DFT results

At the r²SCAN level, Sn substituting for As in Pa3As4 (space group I-43d) (1 in 16) shows a density of states within about 0.4 eV of the Fermi level of 1.681 states/eV per atom. According to HSE, Ca3Cu2Ni2As4 (space group P-3m1) has a density of states within about 0.4 eV of the Fermi level of 0.283 states/eV per atom. According to AM05, a Ta substitutional on Ti (6-fold site) in AlC3Ti2W2 (space group P63mc, #186) (dopant: Ta, 25%) has a density of states within about 0.4 eV of the Fermi level of 0.339 states/eV per atom. At the SOGGA level, a Se substitutional on B in BSc3Tl (space group R-3m, #166) (1/7 substitution) shows a density of states within about 0.4 eV of the Fermi level of 0.812 states/eV per atom. According to GGA-PBEsol, a P substitutional on S (6-fold site) in Nb3S4 (space group P63/m, #176) (1/16 substitution) has a density of states within about 0.4 eV of the Fermi level of 0.409 states/eV per atom. At the SCAN+rVV10 level, a Cd substitutional on Al in AlGa4Pd (space group I4/mcm, #140) (dopant: Cd, 25%) (remark: doubtful) shows a density of states within about 0.4 eV of the Fermi level of 0.279 states/eV per atom. According to GGA-PBEsol, a neutral Mg-site vacancy (site 2 of 3) in Ge3Mg4SnSr2 (space group P-4m2, #115) (30-atom supercell) has a density of states within about 0.4 eV of the Fermi level of 0.348 states/eV per atom. At the r²SCAN level, NaO6Ru2Sr (space group Pmc21, #26) shows a density of states within about 0.4 eV of the Fermi level of 0.204 states/eV per atom and a largest spin moment on one atom of 1.452 μB. At the MS-B86bl level, a neutral vanadium-site vacancy in HfPV2 (space group Cmcm, #63) (24-atom supercell) shows a density of states within about 0.4 eV of the Fermi level of 0.707 states/eV per atom. According to r²SCAN, NiRh4Ru (space group Pm, #6) has a density of states within about 0.4 eV of the Fermi level of 1.398 states/eV per atom, a spin polarisation near the Fermi level of -1.44 % and a largest spin moment on one atom of 0.672 μB. At the GGA-PBEsol level, O5TiV2 (space group Cmcm, #63) shows a density of states within about 0.4 eV of the Fermi level of 0.676 states/eV per atom, a spin polarisation near the Fermi level of 91.21 % and a largest spin moment on one atom of 1.438 μB. At the BEEF-vdW level, Cu4W (space group Pm, #6) shows a density of states within about 0.4 eV of the Fermi level of 0.581 states/eV per atom. According to LDA, a neutral Ti-site vacancy (site 2 of 2) in AuC2GaTi4 (space group P-6m2, #187) (32-atom supercell) (remark: doubtful: the average over energy may be far from the value at the Fermi level itself, and can even change the other way) has a density of states within about 0.4 eV of the Fermi level of 0.599 states/eV per atom. At the GGA-PBEsol level, Ba2O4V (space group P21/c, #14) shows a density of states within about 0.4 eV of the Fermi level of 0.359 states/eV per atom, a spin polarisation near the Fermi level of 88.97 % and a largest spin moment on one atom of 0.660 μB. At the r2SCAN-L level, TiNb2Si2 (space group P4/mbm) shows a density of states within about 0.4 eV of the Fermi level of 0.368 states/eV per atom. At the GGA-PBEsol level, Ta4RuRh3Ga2Al2 (space group Imm2) (remark: doubtful: it relaxed to a cell whose proportions differ from the given one's by over 8%) shows a density of states within about 0.4 eV of the Fermi level of 0.450 states/eV per atom, a shear modulus (Hill average) of 70.90 GPa, a Young's modulus (Hill average) of 191.7 GPa, a highest zone-centre vibration of the computed cell of 355.0 cm⁻¹, an energy of mixing from Ta2Rh2GaAl and Ta2Ru2GaAl in the P-6m2 structure of -11.51 meV/atom and a Poisson's ratio (Hill average) of 0.352. At the r2SCAN+D3(BJ)-ATM level, a Bi substitutional on Nb in AuNb3 (space group Pm-3n, #223) (1/24 substitution) shows a density of states within about 0.4 eV of the Fermi level of 1.015 states/eV per atom. According to rVV10, a neutral Nb self-interstitial in MoNb2S8Ta (space group P-6m2, #187) (48-atom supercell) has a density of states within about 0.4 eV of the Fermi level of 0.380 states/eV per atom, a spin polarisation near the Fermi level of -2.36 %, a net spin moment of the cell of 1.469 μB and a largest spin moment on one atom of 0.206 μB. At the r²SCAN level, neutral Pd on the Si site in BaGePdSi2 (space group I4mm, #107) (45-atom supercell) shows a density of states within about 0.4 eV of the Fermi level of 0.337 states/eV per atom. At the vdW-DF3-opt2 level, a neutral Y-site vacancy in CuGa2Rh4Y (space group P4/mmm, #123) (32-atom supercell) shows a density of states within about 0.4 eV of the Fermi level of 0.684 states/eV per atom. At the GGA-PBEsol level, a La substitutional on Ba (site 1 of 2) in Ba3O9Ru2Sc (space group P-3m1, #164) (1/6 substitution) shows a density of states within about 0.4 eV of the Fermi level of 0.539 states/eV per atom, a net spin moment of the cell of 0.001 μB and a largest spin moment on one atom of 0.857 μB. At the HISS level, a Ga substitutional on Sn in IrSnZr (space group P-62c, #190) (1/12 substitution) shows a density of states within about 0.4 eV of the Fermi level of 0.229 states/eV per atom. At the GGA-PBEsol level, a neutral Rh-site vacancy (site 1 of 4) in PtRh9Ru2 (space group P4/mmm, #123) (48-atom supercell) shows a density of states within about 0.4 eV of the Fermi level of 1.242 states/eV per atom. At the SCAN+rVV10 level, NbO6Ta2 (space group P42/mnm, #136) shows a density of states within about 0.4 eV of the Fermi level of 0.287 states/eV per atom.